r²SCAN run on CsRb₄I₅ (cesium rubidium iodide) (No. 166), (112̄0) slab, 7.8 Å thick finished: ionization potential (IP) = 5.29 eV
rev-vdW-DF2 run on HfP₂Sb₂Zr₃ (No. 156), phosphorus-site bromine (next to 3 Hf and 3 Zr), 1 out of 8 finished: DOS near EF (about ±0.4 eV) = 0.305 states/eV per atom
r²SCAN run on Cu3PSe4 (Pmn21), Si substituting for P, 1 in 4 finished: substitutional energy = -1.28 eV
PBEsol run on Zn₃In₂Se₆ (zinc indium selenide) (No. 146), indium-site zirconium (site 2 of 2), 1 out of 6 (remark: doubtful) finished: net spin magnetisation per cell = 0.250 μB, max. atomic spin moment ms = 0.086 μB
PET-OMat-S (machine-learned potential) run on Co2PtNi2 (I4/mmm), (110) surface, 3.6 Å film finished: surface energy γ = 2.21 J m-2
PBEsol run on intermetallic Ni₁₂Sn₃Bi (No. 123) finished: incompressibility = 184 GPa
PBEsol+DMFT run on intermetallic BaPd₂Au₄ (No. 139), neutral barium monovacancy, supercell of 28 atoms finished: maximum dynamically screened moment of a d shell in the paramagnetic state = 0.022 μB, max. d-shell μ_inst = 0.618 μB
SOGGA11 run on Hg4CdSe4Te (Imm2) finished: cell volume per atom = 33.6 Å³/atom
MS1 run on CGeSi (No. 1) (remark: doubtful) finished: DOS near EF (about ±0.4 eV) = 0.116 states/eV per atom
LDA run on Mn2IrRh2PtAlGa (I212121) (remark: doubtful: it includes the strain energy of another functional's geometry) finished: formation enthalpy = -0.43 eV atom⁻¹
r²SCAN run on intermetallic Au₂Ag₂In (No. 160), neutral silver monovacancy (next to 9 Ag and 3 In), supercell of 35 atoms (remark: doubtful) finished: DOS near EF (about ±0.4 eV) = 0.316 states/eV per atom
HISS run on intermetallic PdZn₈ (No. 139) finished: DOS near EF (about ±0.2 eV) = 0.165 states/eV per atom
HSE06 run on RbK₂TiCl₆ (rubidium potassium titanium chloride) (No. 148) finished: calculated energy band gap = 2.83 eV
PBEsol run on intermetallic TiCr₂Mn (No. 216), neutral titanium monovacancy, supercell of 32 atoms (remark: doubtful) finished: net spin magnetisation per cell = 1.61 μB
rVV10 run on InSbSe4 (P2/m) finished: unit-cell parameter a = 5.496 angstrom, b = 4.036 angstrom, unit cell dimension c = 7.103 angstrom
PBEsol run on Ni5Al3 (Cmmm), Mn substituting for Ni (next to 4 Al and 8 Ni), 1 in 20 finished: DOS near EF (about ±0.4 eV) = 0.508 states/eV per atom, spin polarisation in the vicinity of the Fermi level = -7.56 %, net spin magnetisation per cell = 3.277 μB, max. atomic spin moment ms = 2.920 μB
WC run on Mg15BiTe16 (I-43m) finished: max. atomic spin moment ms = 0.499 μB
r²SCAN run on Pb₅S₂SeTe₂ (010) surface (No. 44), 6.2 Å thick finished: ionization potential (IP) = 4.57 eV
HSE06 run on Ba₃Ga₂Si₄ (barium gallium silicide) (No. 12), (110) slab, 7.9 Å thick finished: DOS near EF (about ±0.2 eV) = 0.300 states/eV per atom
HSE06+D3(BJ) run on intermetallic MgZnBi (No. 12), two-dimensional structure, 3L finished: DOS near EF (about ±0.2 eV) = 0.154 states/eV per atom
r²SCAN run on La₄Y₃ScO₁₂ (lanthanum yttrium scandium oxide) (No. 2) (remark: doubtful: it includes the strain energy of another functional's geometry) finished: enthalpy of mixing ΔH_mix from the Pnma end members LaScO₃ and LaYO₃ = 10.82 meV/atom
HSE06 run on Al₄As₃GaP₂ (No. 44) finished: calculated widest DOS gap near the Fermi level EF = 2.092 eV, calculated energy separation between the highest filled and lowest empty states = 2.092 eV
PBEsol run on HfS₂Se₂V, neutral vanadium monovacancy in a sheet, supercell of 36 atoms finished: thickness excluding van der Waals radii = 3.274 angstrom, average displacement of first-nearest-neighbor atoms away from the defect site = 0.147 angstrom, largest displacement of a host atom = 0.284 angstrom
PBEsol+DMFT run on Ta₄Cr₃WN₄ (tantalum chromium tungsten nitride) (No. 107) finished: maximum dynamically screened moment of a d shell in the paramagnetic state = 0.198 μB, max. d-shell μ_inst = 1.933 μB, quasiparticle mass enhancement factor m*/mb = 1.153